Computed values

DFT-r2SCAN predicts that the (010) facet of Pb$_{4}$SnSe$_{2}$Te$_{3}$ (space group Imm2) (d$_{slab}$ = 9.5 Å) has a γ$_{surf}$ of 0.21 J/m^2.

DFT-r2SCAN gives the (11-20) facet of Ir$_{3}$Ni (space group P-6m2) (d$_{slab}$ = 5.4 Å) a γ$_{surf}$ of 2.99 J/m^2.

DFT-HSE06 gives the (0001) facet of K$_{2}$Na$_{2}$HgAs$_{2}$ (space group R-3m) (d$_{slab}$ = 9.4 Å) a calculated bandgap energy of 1.24 eV.

DFT-PBEsol gives the (010) facet of CaAgSb (space group Pnma) (d$_{slab}$ = 6.8 Å) an electron affinity χ of 3.82 eV.

AM05 predicts that a film, in (0001) orientation, of Li$_{2}$NiO$_{2}$ (with a thickness of about 10 Å) has an E$_{vac}$ − E$_{VBM}$ of 2.12 eV.

PET-OMat-S (machine-learned potential) predicts that ordered Ta$_{0.375}$Nb$_{0.625}$ (space group Im-3m) has a volume per atom of 18.3 Å³/atom.

DFT-HSE06 gives In on the Zn site in ordered Cd$_{0.5}$Hg$_{0.25}$Zn$_{0.25}$Te (space group P-42m) (on 1 of 4 sublattice sites) a calculated largest gap near E$_{F}$ of 0.899 eV and a calculated occupied-unoccupied gap of 0.000 eV.

SevenNet-l3i5 (machine-learned potential) predicts that ZnCu3O4 (space group Pm-3m) has a modulus of rigidity (Hill average) of 48.27 GPa, a VRH Young's modulus of 132.2 GPa, a Γ-point frequency of the computational cell's topmost phonon branch of 458.8 cm-1, a Poisson's ratio (Voigt–Reuss–Hill average) of 0.369, a longitudinal wave velocity of the polycrystalline aggregate of 5.809 km s⁻¹ and an aggregate shear-wave velocity V$_{S}$ of 2.647 km s⁻¹.

AM05 gives O on the N site (site 5 of 7) in In$_{2}$Ga$_{6}$N$_{7}$Sb (space group Pm) (on 1 of 14 sublattice sites) a near-Fermi-level density of states (DOS, window half-width ≈ 0.4 eV) of 0.097 states/eV per atom.

DFT-PBEsol gives Al on the Mg site in ScGaMgO$_{4}$ (space group R3m) (on 1 of 4 sublattice sites) a substitutional energy of 0.19 eV.

DFT-PBEsol gives the (110) facet of Zr$_{3}$RhN (space group Cmcm) (d$_{slab}$ = 12.5 Å) a calculated bandgap energy of 0.00 eV.

DFT-r2SCAN predicts that the (101) facet of LaInOSe$_{2}$ (space group P4/nmm) (d$_{slab}$ = 7.8 Å) has a γ$_{surf}$ of 0.49 J/m^2.

r2SCAN+D3(BJ)-ATM predicts that the (11-20) facet of Zn$_{2}$In$_{2}$O$_{5}$ (space group R3m) (d$_{slab}$ = 6.9 Å) has a γ$_{surf}$ of 1.11 J/m^2.

MS-B86bl gives TaW$_{2}$MoP$_{4}$ (space group P3m1) a near-Fermi-level density of states (DOS, window half-width ≈ 0.4 eV) of 0.403 states/eV per atom.

DFT-PBEsol gives Si substituting for As (site 1 of 2) in Ga3NPAs (space group P3m1) (1 in 8) (remark: doubtful: the moment doesn't fit the electron count, so bands are partly filled on this k-mesh) a total spin moment m$_{s}$ of the cell of 0.614 Bohr magnetons and a largest local magnetic moment (spin contribution) of 0.106 Bohr magnetons.

DFT-r2SCAN predicts that Ti$_{3}$SiN$_{2}$ (space group P6$_{3}$/mmc) has a near-Fermi-level density of states (DOS, window half-width ≈ 0.4 eV) of 0.378 states/eV per atom.

r2SCAN+rVV10 predicts that Mg on the Mn site in L10 MnAl (on 1 of 16 sublattice sites) has a substitutional energy of 1.27 eV.

evGW0@r2SCAN gives S on the Cl site in NbCl$_{2}$BrI (space group Immm) (on 1 of 12 sublattice sites) a calculated largest gap near E$_{F}$ of 1.865 eV and a calculated occupied-unoccupied gap of 1.865 eV.

DFT-r2SCAN gives the (11-20) surface of MnCo3 (space group P-6m2) (6.1 Å film) a net magnetization of 2.35 μB per atom.

PET-OMat-S (machine-learned potential) predicts that a neutral Ga vacancy (site 3 of 3) in Mg6InGa5 (space group C2/m) (24-atom cell, from the pure elements) has a ΔE$_{f}$ of 0.60 eV.

DFT-r2SCAN predicts that a neutral Ni vacancy defect in MnRh$_{4}$NiGa$_{2}$ (space group P4/mmm) (supercell size: 32 atoms) has a near-Fermi-level density of states (DOS, window half-width ≈ 0.4 eV) of 0.604 states/eV per atom, a spin polarization around the Fermi energy of 21.26 %, a total spin moment m$_{s}$ of the cell of 23.74 Bohr magnetons and a largest local magnetic moment (spin contribution) of 3.888 Bohr magnetons.

sX-LDA gives Al2PAs (space group Pca21) a calculated bandgap energy of 1.00 eV.

DFT-PBEsol gives Ta3TiRu2Rh2Co4Al4 (space group Fmm2) a mean Ta–neighbor distance (8 nearest neighbors) of 2.604 Å.

DFT-r2SCAN predicts that Li on the Ag site (site 1 of 3) in Ba$_{2}$Ag$_{4}$Zn$_{3}$Ga (space group C222) (on 1 of 12 sublattice sites) has an a-axis lattice constant of 6.615 Å, a unit-cell parameter b of 6.847 Å, a length of lattice vector c of 10.30 Å, an average bond length at the dopant site (4 nearest neighbors) of 2.700 Å and a lattice volume change on a per-atom basis of 0.166 %.